According to HSE06 ΔSCF on r2SCAN+rVV10 geometries, a Si atom (in SiH2; bonded to 2 H, and to C and Si of the surface) of reacted SiH2 (turned into CH5Si (with CH3 from the slab, on Si)) on silylated SiO2 (α-cristobalite, (101) face) with 2.4 –OSi(CH₃)₃ and 2.4 residual OH per nm² (θ = 0.61 nm⁻²) (remark: its lab check passed, but had no case like this; one of several forms of this termination; other products may be lower) has a binding energy Eb of the silicon 2p3/2 level with respect to the vacuum level of the surface without adsorbates (calibrated to one measured line) of 104.80 eV and a silicon 2p3/2 core-electron binding energy shift (ΔCEBE) from the same level in the substrate of -3.07 eV.
At the r2SCAN ΔSCF on r2SCAN+rVV10 geometries level, a Si atom (in C6H14NSi; bonded to 2 H and N, and to N of the surface) of reacted SiH3(NiPr2) (split into C6H14NSi (on N and Si), H (on Si) and 2 × H (on N)) on beta-Si3N4 (0001) (clean surface) (θ = 0.67 nm⁻²) (remark: its lab check passed, but had no case like this; the surface is metastable, as it has a lower form; other products may be lower) shows a binding energy Eb of the silicon 2p3/2 level with respect to the vacuum level of the surface without adsorbates (calibrated to one measured line) of 106.49 eV, a silicon 2p3/2 core-electron binding energy shift (ΔCEBE) from the same level in the substrate of -0.32 eV, a Si 2p3/2 CLS in the initial-state approximation, relative to the substrate peak of -0.59 eV and a screening component of the substrate-referenced silicon 2p3/2 binding-energy shift of 0.27 eV.
According to r2SCAN ΔSCF on r2SCAN+rVV10 geometries, a surface Si atom (bonded to 3 Si, and to C of the adsorbate; 0.3 Å below the adsorbate-free surface's top heavy atom; one of 2 alike) beside intact adsorbed phenol on bare Si(100) slab with p(2×2) dimer buckling (θ = 0.85 nm⁻²) has a binding energy Eb of the silicon 2p3/2 level with respect to the vacuum level of the surface without adsorbates (calibrated to one measured line) of 104.24 eV, a silicon 2p3/2 core-electron binding energy shift (ΔCEBE) from the same level in the substrate of 0.00 eV, a Si 2p3/2 CLS in the initial-state approximation, relative to the substrate peak of -0.13 eV and a screening component of the substrate-referenced silicon 2p3/2 binding-energy shift of 0.13 eV.
At the PBEsol ΔSCF on r2SCAN+rVV10 geometries level, a Si atom (bonded to 2 H and 2 I) of intact adsorbed SiH2I2 on uncovered (100) face of Si0.5Ge0.5, reconstructed into asymmetric dimers with primitive (2×2) periodicity (θ = 0.82 nm⁻²) (remark: its lab check passed, but had no case like this; one random arrangement of the alloy; at best metastable, as a reacted form is lower; less sure, as electrons probably drifted into a level that the hole pulls down) shows a binding energy Eb of the silicon 2p3/2 level with respect to the vacuum level of the surface without adsorbates (calibrated to one measured line) of 106.64 eV and a silicon 2p3/2 core-electron binding energy shift (ΔCEBE) from the same level in the substrate of 2.35 eV.